Relaxed structures from a DFT study of interstitial Cu at the Sb core of the 90° Shockley partial in GaSb (F-43m)

They can include metastable forms and reference structures, such as a clean host or a free molecule. Learned potentials proposed many of the starting structures, and made any amorphous part.

The defect in the dipole's cell (CuGa288Sb288, charge -3), relaxed in r2SCAN:
577
Lattice="21.2393 -21.3152 0.0118 23.7565 21.3152 -0.032 0 0 17.3492" pbc="T T T"
Sb 22.089 -18.231 0.026
Ga 24.564 -17.319 0.019
Sb 16.928 -14.7 0.012
Sb 24.467 -14.661 0.011
Ga 19.438 -13.796 0.015
Ga 26.935 -13.715 0.003
Sb 11.86 -11.114 0.024
Sb 19.428 -11.128 0.011
Sb 26.919 -11.073 -0.001
Ga 21.94 -10.232 0.008
Sb 21.993 -7.571 0.01
Ga 16.987 -6.678 0.002
Ga 24.504 -6.666 0.005
Ga 31.948 -6.676 -0.003
Ga 9.313 -6.627 0.017
Sb 39.284 -4.161 0.022
Sb 9.231 -3.961 0.023
Sb 17.116 -4.014 -0.002
Sb 24.639 -4.009 0.01
Sb 32.038 -4.036 -0.003
Ga 34.533 -3.192 0.006
Ga 4.187 -3.107 0.03
Ga 19.67 -3.138 0.006
Ga 27.154 -3.096 0.003
Sb 35.044 -0.609 -0.009
Sb 20.011 -0.489 0.005
Sb 41.415 -0.524 0.019
Sb 27.427 -0.444 0.024
Ga 22.53 0.424 -0.001
Ga 29.95 0.459 0.037
Sb 38.252 3.004 -0.016
Sb 22.826 3.075 -0.001
Sb 30.353 3.104 0.011
Sb 15.495 3.225 -0.001
Ga 40.765 3.945 -0.011
Ga 17.975 4.036 -0.002
Ga 25.345 3.987 -0.001
Ga 32.938 3.957 0.032
Sb 25.481 6.646 -0.005
Sb 33.026 6.637 0.004
Sb 18.053 6.666 -0.009
Ga 20.541 7.531 -0.006
Ga 27.997 7.549 -0.005
Ga 35.571 7.504 0.016
Sb 20.584 10.171 -0.006
Sb 28.054 10.211 -0.008
Ga 23.072 11.067 -0.002
Ga 30.569 11.109 -0.01
Sb 15.616 13.648 -0.02
Sb 23.06 13.713 0.007
Sb 30.561 13.774 -0.014
Ga 18.092 14.527 -0.007
Ga 25.539 14.639 -0.005
Sb 25.461 17.293 0.002
Ga 20.462 18.134 -0.004
Sb 3.834 -0.451 0.127
Ga 1.305 0.44 0.084
Ga 8.612 0.431 0.079
Ga 38.913 0.395 0.103
Ga 14.937 0.664 0.349
Ga 12.652 0.66 1.349
Sb 13.241 -3.88 2.004
Sb 11.855 3.151 2.026
Sb 30.629 -11.073 2.14
Ga 13.183 -6.573 2.095
Ga 15.868 -3.069 2.146
Ga 7.015 4.062 2.126
Ga 14.265 4.144 2.131
Ga 9.404 7.613 2.095
Sb 18.328 -18.247 2.194
Ga 20.82 -17.331 2.193
Sb 20.719 -14.673 2.184
Sb 28.178 -14.612 2.154
Ga 15.618 -13.845 2.184
Ga 23.214 -13.773 2.178
Sb 15.639 -11.149 2.173
Sb 23.196 -11.115 2.174
Ga 10.613 -10.173 2.194
Ga 18.162 -10.243 2.183
Ga 25.688 -10.201 2.173
Ga 33.126 -10.239 2.156
Sb 18.217 -7.566 2.19
Sb 33.136 -7.611 2.162
Sb 10.641 -7.475 2.182
Sb 25.741 -7.549 2.171
Ga 35.634 -6.81 2.164
Ga 20.747 -6.684 2.182
Ga 28.241 -6.649 2.16
Sb 35.646 -4.202 2.17
Sb 5.488 -3.969 2.204
Sb 20.882 -4.021 2.192
Sb 28.367 -3.997 2.163
Ga 38.075 -3.221 2.172
Ga 23.414 -3.116 2.181
Ga 30.872 -3.101 2.166
Ga 7.99 -3.02 2.237
Sb 37.64 -0.624 2.174
Sb 16.405 -0.45 2.244
Sb 23.685 -0.463 2.201
Sb 31.204 -0.462 2.165
Ga 33.783 0.314 2.157
Ga 18.897 0.418 2.203
Ga 42.55 0.421 2.192
Ga 26.216 0.452 2.191
Sb 34.222 2.985 2.165
Sb 4.582 3.099 2.177
Sb 19.125 3.074 2.168
Sb 26.57 3.1 2.172
Ga 36.867 3.784 2.168
Ga 21.621 3.97 2.172
Ga 29.117 4.002 2.178
Sb 36.853 6.515 2.157
Sb 21.751 6.623 2.163
Sb 29.246 6.668 2.167
Sb 14.335 6.755 2.159
Ga 16.836 7.544 2.159
Ga 24.249 7.532 2.166
Ga 31.783 7.553 2.171
Sb 16.858 10.171 2.155
Sb 24.311 10.187 2.167
Sb 31.844 10.233 2.16
Ga 19.344 11.041 2.162
Ga 26.808 11.107 2.162
Sb 19.327 13.676 2.166
Sb 26.807 13.767 2.164
Ga 21.791 14.605 2.161
Ga 29.31 14.683 2.164
Sb 21.708 17.254 2.165
Ga 24.164 18.177 2.159
Sb 23.824 20.833 2.182
Ga 5.125 0.462 2.272
Sb 7.71 -0.354 2.425
Sb 12.668 -0.39 3.876
Ga 12.096 -2.988 4.229
Ga 10.652 4.117 4.224
Sb 10.642 6.746 4.247
Sb 24.47 -14.655 4.347
Ga 26.949 -13.748 4.338
Sb 19.434 -11.135 4.346
Sb 26.924 -11.097 4.336
Ga 14.382 -10.196 4.331
Ga 21.945 -10.236 4.344
Ga 29.409 -10.196 4.318
Sb 22.004 -7.575 4.343
Sb 29.444 -7.554 4.329
Sb 14.415 -7.497 4.305
Ga 24.511 -6.661 4.339
Ga 31.939 -6.69 4.33
Sb 32.021 -4.052 4.334
Sb 39.277 -4.126 4.34
Sb 24.654 -4.007 4.34
Ga 34.509 -3.206 4.333
Ga 27.169 -3.094 4.334
Sb 34.98 -0.621 4.333
Sb 27.466 -0.445 4.334
Ga 38.812 0.31 4.346
Ga 30.007 0.45 4.33
Sb 38.26 2.963 4.333
Sb 15.413 3.091 4.276
Sb 22.828 3.076 4.342
Sb 30.379 3.098 4.332
Sb 8.188 3.23 4.331
Ga 32.978 3.934 4.33
Ga 40.759 3.935 4.33
Ga 17.903 3.959 4.33
Ga 25.346 3.993 4.338
Sb 18.023 6.611 4.326
Sb 33.042 6.62 4.326
Sb 25.49 6.653 4.332
Ga 20.516 7.498 4.331
Ga 35.596 7.47 4.323
Ga 13.117 7.61 4.327
Ga 28.004 7.572 4.329
Sb 20.568 10.145 4.328
Sb 13.12 10.231 4.325
Sb 28.079 10.24 4.327
Ga 15.628 11.033 4.325
Ga 23.052 11.064 4.328
Ga 30.599 11.161 4.323
Sb 15.623 13.652 4.324
Sb 23.037 13.717 4.327
Sb 30.629 13.843 4.324
Ga 18.088 14.559 4.328
Ga 25.519 14.63 4.326
Sb 25.426 17.284 4.327
Ga 20.462 18.162 4.329
Sb 22.104 -18.22 4.36
Ga 24.58 -17.308 4.357
Sb 16.931 -14.71 4.351
Ga 19.441 -13.801 4.353
Sb 11.87 -11.136 4.35
Ga 16.961 -6.639 4.357
Ga 9.399 -6.501 4.356
Sb 17.053 -3.964 4.369
Sb 9.435 -3.793 4.363
Ga 4.145 -3.116 4.355
Ga 19.628 -3.117 4.356
Sb 3.788 -0.459 4.362
Sb 19.953 -0.467 4.439
Sb 41.376 -0.502 4.357
Ga 1.276 0.446 4.354
Ga 15.151 0.415 4.395
Ga 22.488 0.427 4.39
Ga 8.811 0.67 4.696
Ga 11.085 0.658 5.701
Sb 11.805 3.153 6.372
Ga 9.413 7.588 6.438
Sb 18.333 -18.251 6.531
Ga 20.824 -17.335 6.532
Sb 20.721 -14.675 6.524
Sb 28.172 -14.607 6.524
Ga 15.616 -13.846 6.512
Ga 23.217 -13.776 6.52
Sb 15.639 -11.151 6.496
Sb 23.195 -11.116 6.515
Sb 30.631 -11.089 6.481
Ga 18.164 -10.253 6.512
Ga 10.612 -10.177 6.508
Ga 25.688 -10.201 6.503
Ga 33.118 -10.226 6.501
Sb 18.226 -7.581 6.507
Sb 33.132 -7.602 6.502
Sb 10.639 -7.481 6.519
Sb 25.738 -7.548 6.508
Ga 35.632 -6.81 6.504
Ga 20.755 -6.692 6.51
Ga 13.177 -6.578 6.495
Ga 28.238 -6.645 6.499
Sb 35.643 -4.204 6.497
Sb 5.458 -4 6.51
Sb 20.893 -4.032 6.507
Sb 28.363 -3.994 6.507
Sb 13.229 -3.883 6.485
Ga 38.071 -3.224 6.505
Ga 23.426 -3.124 6.508
Ga 30.87 -3.104 6.503
Ga 7.949 -3.05 6.51
Sb 37.634 -0.626 6.516
Sb 23.746 -0.475 6.517
Sb 31.188 -0.462 6.504
Ga 33.765 0.312 6.503
Ga 42.593 0.42 6.506
Ga 26.258 0.453 6.497
Sb 34.217 2.982 6.495
Sb 4.572 3.112 6.521
Sb 19.096 3.064 6.507
Sb 26.579 3.103 6.5
Ga 36.863 3.783 6.492
Ga 14.29 4.01 6.463
Ga 21.605 3.957 6.504
Ga 29.122 4.004 6.488
Ga 7.018 4.072 6.527
Sb 36.851 6.514 6.491
Sb 21.742 6.614 6.5
Sb 14.315 6.661 6.479
Sb 29.248 6.671 6.492
Ga 16.81 7.511 6.491
Ga 24.241 7.523 6.496
Ga 31.784 7.554 6.481
Sb 16.848 10.147 6.493
Sb 24.305 10.178 6.49
Sb 31.843 10.233 6.488
Ga 19.336 11.029 6.493
Ga 26.801 11.094 6.493
Sb 19.327 13.668 6.488
Sb 26.793 13.752 6.49
Ga 21.792 14.605 6.494
Ga 29.292 14.66 6.485
Sb 21.715 17.257 6.49
Ga 24.174 18.185 6.5
Sb 23.888 20.849 6.517
Ga 15.82 -3.029 6.562
Sb 7.359 -0.434 6.612
Ga 18.654 0.424 6.599
Ga 4.882 0.453 6.565
Sb 16.055 -0.366 6.749
Sb 11.082 -0.417 8.203
Ga 29.411 -10.188 8.649
Sb 14.449 -7.551 8.642
Ga 11.728 -3.014 8.553
Ga 38.911 0.391 8.582
Ga 29.949 0.46 8.645
Ga 32.938 3.958 8.63
Ga 10.669 4.097 8.562
Sb 33.026 6.637 8.649
Sb 10.634 6.726 8.607
Ga 35.571 7.503 8.632
Ga 13.117 7.578 8.644
Sb 13.118 10.208 8.649
Sb 23.06 13.714 8.649
Sb 22.088 -18.231 8.711
Ga 24.563 -17.319 8.703
Sb 16.927 -14.7 8.687
Sb 24.467 -14.661 8.692
Ga 19.438 -13.796 8.691
Ga 26.935 -13.716 8.682
Sb 11.861 -11.115 8.677
Sb 19.428 -11.128 8.688
Sb 26.919 -11.073 8.676
Ga 14.392 -10.237 8.668
Ga 21.94 -10.232 8.683
Sb 21.993 -7.571 8.686
Sb 29.451 -7.545 8.664
Ga 16.987 -6.678 8.679
Ga 24.504 -6.666 8.68
Ga 31.948 -6.677 8.672
Ga 9.313 -6.627 8.69
Sb 39.284 -4.162 8.652
Sb 9.231 -3.961 8.697
Sb 17.116 -4.014 8.675
Sb 24.639 -4.009 8.685
Sb 32.038 -4.036 8.674
Ga 34.532 -3.192 8.661
Ga 4.187 -3.107 8.696
Ga 19.67 -3.138 8.682
Ga 27.154 -3.096 8.674
Sb 35.04 -0.608 8.654
Sb 20.011 -0.489 8.681
Sb 41.415 -0.523 8.663
Sb 27.427 -0.444 8.677
Ga 1.304 0.439 8.742
Ga 22.53 0.424 8.673
Sb 38.252 3.002 8.676
Sb 8.254 3.111 8.662
Sb 22.826 3.075 8.673
Sb 30.353 3.104 8.656
Sb 15.495 3.225 8.674
Ga 40.765 3.944 8.666
Ga 17.975 4.036 8.674
Ga 25.345 3.987 8.669
Sb 25.481 6.646 8.667
Sb 18.053 6.666 8.665
Ga 20.541 7.532 8.667
Ga 27.997 7.549 8.664
Sb 20.584 10.171 8.663
Sb 28.054 10.211 8.663
Ga 15.621 11.025 8.662
Ga 23.072 11.068 8.658
Ga 30.569 11.109 8.66
Sb 15.616 13.648 8.665
Sb 30.561 13.774 8.659
Ga 18.092 14.527 8.658
Ga 25.539 14.639 8.662
Sb 25.461 17.293 8.658
Ga 20.462 18.134 8.656
Sb 3.833 -0.451 8.792
Ga 8.612 0.431 8.755
Ga 14.937 0.664 9.025
Ga 12.653 0.659 10.025
Sb 13.24 -3.88 10.68
Sb 37.86 -0.691 10.725
Ga 33.675 0.379 10.7
Sb 11.856 3.15 10.7
Sb 28.181 -14.612 10.831
Sb 30.631 -11.07 10.816
Ga 25.682 -10.205 10.85
Ga 33.128 -10.236 10.833
Sb 25.736 -7.553 10.847
Sb 33.137 -7.604 10.839
Ga 35.634 -6.801 10.85
Ga 28.236 -6.65 10.835
Ga 13.181 -6.573 10.77
Sb 35.655 -4.183 10.837
Sb 28.361 -3.998 10.84
Ga 38.114 -3.302 10.845
Ga 15.867 -3.069 10.821
Ga 30.866 -3.101 10.834
Sb 31.136 -0.452 10.805
Ga 42.553 0.382 10.849
Sb 34.159 3.029 10.804
Sb 19.128 3.074 10.843
Sb 26.572 3.101 10.84
Ga 36.771 3.869 10.781
Ga 21.624 3.971 10.847
Ga 29.12 4 10.833
Ga 7.018 4.062 10.802
Ga 14.266 4.143 10.806
Sb 21.752 6.625 10.837
Sb 36.821 6.569 10.799
Sb 29.248 6.666 10.834
Sb 14.336 6.753 10.835
Ga 16.837 7.54 10.835
Ga 24.25 7.535 10.838
Ga 31.786 7.547 10.829
Ga 9.406 7.614 10.771
Sb 16.86 10.166 10.831
Sb 24.309 10.192 10.834
Sb 31.843 10.228 10.828
Ga 19.346 11.037 10.833
Ga 26.809 11.105 10.835
Sb 19.332 13.67 10.83
Sb 26.804 13.766 10.835
Ga 21.806 14.57 10.815
Ga 29.308 14.68 10.837
Sb 21.741 17.206 10.793
Ga 24.179 18.17 10.821
Sb 23.836 20.825 10.838
Sb 18.303 -18.294 10.869
Ga 20.798 -17.35 10.881
Sb 20.702 -14.691 10.862
Ga 15.608 -13.859 10.857
Ga 23.202 -13.784 10.858
Sb 15.635 -11.159 10.851
Sb 23.188 -11.125 10.851
Ga 18.156 -10.251 10.861
Ga 10.613 -10.18 10.857
Sb 18.215 -7.572 10.867
Sb 10.64 -7.479 10.852
Ga 20.744 -6.688 10.858
Sb 5.484 -3.971 10.875
Sb 20.881 -4.024 10.867
Ga 23.413 -3.117 10.855
Ga 7.987 -3.023 10.911
Sb 23.691 -0.464 10.872
Sb 16.406 -0.45 10.92
Ga 18.899 0.418 10.879
Ga 5.119 0.459 10.944
Ga 26.225 0.452 10.854
Sb 4.585 3.097 10.854
Sb 7.705 -0.357 11.099
Sb 12.667 -0.391 12.551
Ga 12.092 -2.989 12.903
Ga 10.655 4.116 12.899
Sb 10.644 6.745 12.922
Sb 22.103 -18.233 13.035
Ga 24.578 -17.312 13.032
Sb 16.856 -14.825 13.026
Sb 24.469 -14.659 13.021
Ga 19.383 -13.869 13.028
Ga 26.949 -13.746 13.013
Sb 19.405 -11.183 13.021
Sb 11.863 -11.127 13.025
Sb 26.927 -11.093 13.011
Ga 21.921 -10.265 13.019
Ga 14.379 -10.198 13.006
Ga 29.414 -10.186 12.993
Sb 21.99 -7.597 13.017
Sb 14.413 -7.498 12.98
Sb 29.451 -7.54 13.004
Ga 24.499 -6.674 13.014
Ga 31.948 -6.667 13.005
Ga 16.959 -6.64 13.032
Ga 9.398 -6.509 13.031
Sb 39.358 -4.147 13.015
Sb 17.053 -3.965 13.043
Sb 24.645 -4.016 13.015
Sb 32.042 -4.016 13.009
Sb 9.431 -3.798 13.038
Ga 34.555 -3.188 13.008
Ga 4.144 -3.121 13.03
Ga 19.628 -3.117 13.031
Ga 27.159 -3.098 13.009
Cu 39.088 -0.627 13.021
Sb 41.531 -0.642 13.035
Sb 3.784 -0.463 13.037
Sb 34.604 -0.511 13.005
Sb 27.456 -0.448 13.009
Ga 1.268 0.431 13.029
Ga 29.989 0.458 13.006
Ga 37.009 0.523 13.017
Sb 37.968 3.017 13.006
Sb 15.414 3.09 12.951
Sb 22.834 3.078 13.017
Sb 30.357 3.104 13.007
Sb 8.191 3.228 13.006
Ga 40.663 3.766 13.005
Ga 32.944 3.945 13.004
Ga 17.905 3.957 13.004
Ga 25.354 3.995 13.013
Sb 18.026 6.608 13
Sb 33.031 6.627 13.001
Sb 25.493 6.656 13.006
Ga 20.517 7.499 13.006
Ga 35.58 7.484 12.998
Ga 13.118 7.609 13.002
Ga 28.01 7.568 13.004
Sb 20.569 10.147 13.002
Sb 13.122 10.231 13
Sb 28.079 10.237 13.002
Ga 15.63 11.031 13
Ga 23.055 11.06 13.003
Ga 30.6 11.154 12.998
Sb 15.631 13.651 12.999
Sb 23.04 13.71 13.001
Sb 30.627 13.838 12.999
Ga 18.104 14.54 13.003
Ga 25.521 14.626 13.001
Sb 25.426 17.279 13.002
Ga 20.596 18.069 13.003
Sb 19.959 -0.467 13.113
Ga 15.15 0.415 13.07
Ga 22.497 0.428 13.064
Ga 8.806 0.667 13.37
Ga 11.083 0.656 14.375
Sb 11.805 3.15 15.047
Ga 14.289 4.008 15.137
Ga 9.415 7.59 15.111
Sb 18.308 -18.299 15.206
Ga 20.802 -17.354 15.194
Sb 20.705 -14.693 15.195
Sb 28.175 -14.606 15.196
Ga 15.606 -13.859 15.188
Ga 23.205 -13.786 15.19
Sb 15.635 -11.161 15.167
Sb 23.188 -11.125 15.188
Sb 30.634 -11.086 15.154
Ga 18.159 -10.261 15.184
Ga 10.612 -10.183 15.194
Ga 25.682 -10.206 15.175
Ga 33.12 -10.221 15.173
Sb 18.224 -7.587 15.179
Sb 25.734 -7.552 15.182
Sb 33.133 -7.594 15.175
Sb 10.638 -7.485 15.197
Ga 35.633 -6.8 15.168
Ga 20.752 -6.696 15.183
Ga 13.175 -6.578 15.169
Ga 28.233 -6.646 15.173
Sb 35.653 -4.183 15.18
Sb 5.454 -4.002 15.188
Sb 20.891 -4.035 15.18
Sb 28.358 -3.994 15.18
Sb 13.228 -3.884 15.158
Ga 38.11 -3.299 15.182
Ga 7.946 -3.053 15.185
Ga 23.424 -3.126 15.183
Ga 30.864 -3.103 15.184
Ga 15.819 -3.028 15.236
Sb 23.751 -0.476 15.195
Sb 31.122 -0.453 15.214
Ga 4.875 0.449 15.243
Ga 42.601 0.382 15.202
Ga 26.266 0.453 15.184
Sb 34.155 3.025 15.206
Sb 4.576 3.109 15.193
Sb 19.098 3.064 15.182
Sb 26.581 3.104 15.181
Ga 36.767 3.868 15.228
Ga 21.608 3.958 15.178
Ga 29.125 4.002 15.183
Ga 7.021 4.072 15.199
Sb 21.743 6.616 15.175
Sb 36.819 6.569 15.198
Sb 14.316 6.658 15.154
Sb 29.25 6.669 15.175
Ga 16.811 7.507 15.164
Ga 24.243 7.526 15.173
Ga 31.787 7.548 15.173
Sb 16.85 10.142 15.166
Sb 24.303 10.182 15.172
Sb 31.842 10.229 15.168
Ga 19.338 11.025 15.172
Ga 26.801 11.093 15.169
Sb 19.332 13.662 15.174
Sb 26.79 13.751 15.168
Ga 21.807 14.569 15.19
Ga 29.29 14.658 15.161
Sb 21.748 17.208 15.21
Ga 24.189 18.176 15.187
Sb 23.902 20.839 15.21
Sb 37.848 -0.688 15.319
Sb 7.355 -0.436 15.288
Ga 18.656 0.424 15.272
Ga 33.661 0.375 15.307
Sb 16.056 -0.366 15.423
Sb 11.081 -0.418 16.877
Ga 11.728 -3.014 17.227
Ga 10.669 4.097 17.236
Ga 14.392 -10.237 17.342
Ga 29.411 -10.188 17.322
Sb 14.449 -7.551 17.313
Sb 29.452 -7.544 17.336
Sb 8.254 3.111 17.336
Sb 10.634 6.726 17.28
Ga 13.117 7.578 17.317
Sb 13.118 10.208 17.321
Ga 15.621 11.025 17.329
